First-principles data

compound	space group	functional	volume per atom [Å³/atom]
SrAuP	Pnma	r2SCAN+rVV10	25